Computed values

| crystal | symmetry | case | functional | remark | result |
|---|---|---|---|---|---|
| wurtzite GaN | P63mc | interstitial W, net spin 1 μB at charge +3 and 2 μB at charge +2, in a metastable form at charge +3 | HSE06 | such values missed their lab check | emission FWHM at 0 K for electron capture in charge state +3 0.42 eV |
| monoclinic HfO2 | - | Rh at an interstitial site, total magnetic moment 1 μB for q = +2 and 0 μB for q = +1 | HSE06 | such values missed their lab check | emission FWHM at 0 K for electron capture in charge state +2 0.50 eV |
| 4H-SiC | P6_3mc, No. 186 | native Si interstitial, total magnetic moment 1 μB for q = +1 and 0 μB for q = 0 | HISS | a lower state was found; one charge is never the lowest (negative U); such values missed their lab check | emission FWHM at 0 K for electron capture in charge state +1 0.41 eV; luminescence band width at 0 K for capture of a hole by the defect with charge 0 0.44 eV |
| Si | - | Y at an interstitial site, total magnetic moment 2 μB for q = +1 and 3 μB for q = 0 | HISS | the spin is unsure; such values missed their lab check | emission FWHM at 0 K for electron capture in charge state +1 0.08 eV; luminescence band width at 0 K for capture of a hole by the defect with charge 0 0.11 eV |
| β-Si3N4 | P6_3/m, No. 176 | substitutional Sb on the N site, N site, CN = 3 (Si), d_avg = 1.74 Å, M = 1 μB (q = -3), 0 μB (q = -4) | HISS | it has rearranged away from the named sites; one charge is never the lowest (negative U); an unsure charge correction; such values missed their lab check | luminescence band width at 0 K for capture of a hole by the defect with charge -4 0.48 eV |